r2SCAN+U predicts that TiVO3 (space group R-3) (at 300 K) has a median heat-carrier MFP of 60 nm, a median phonon group velocity (heat-carrying modes) of 4.1 km/s and a median lifetime of heat-carrying phonons of 12 ps.

r2SCAN+rVV10 gives Ca2ZnSb2 (space group Ibam) (at 600 K) a median heat-carrier MFP of 19 nm, a median phonon group velocity (heat-carrying modes) of 2.1 km/s and a median lifetime of heat-carrying phonons of 9.3 ps.

r2SCAN+rVV10 predicts that BiInS3 (space group Pnma) (at 300 K) has a median heat-carrier MFP of 21 nm, a median phonon group velocity (heat-carrying modes) of 1.5 km/s and a median lifetime of heat-carrying phonons of 14 ps.

r2SCAN+rVV10 gives BiS2 (space group C2/m) (at 300 K) a median heat-carrier MFP of 20 nm, a median phonon group velocity (heat-carrying modes) of 1.6 km/s and a median lifetime of heat-carrying phonons of 13 ps.

r2SCAN+rVV10 gives Rb5CuO2Te (space group P4/mmm) (at 300 K) a median heat-carrier MFP of 16 nm, a median phonon group velocity (heat-carrying modes) of 1.4 km/s and a median lifetime of heat-carrying phonons of 9.5 ps.

DFT-r2SCAN gives MnIn2Cr2S6 (space group C2/m) (at 300 K) a median heat-carrier MFP of 23 nm, a median phonon group velocity (heat-carrying modes) of 2.5 km/s and a median lifetime of heat-carrying phonons of 7.7 ps.

DFT-r2SCAN gives CaZr2TeO8 (space group Cmmm) (at 600 K) a median heat-carrier MFP of 18 nm, a median phonon group velocity (heat-carrying modes) of 3.8 km/s and a median lifetime of heat-carrying phonons of 4.4 ps.

r2SCAN+U gives CoAlO3 (space group R-3) (at 600 K) a median heat-carrier MFP of 26 nm, a median phonon group velocity (heat-carrying modes) of 5.2 km/s and a median lifetime of heat-carrying phonons of 4.5 ps.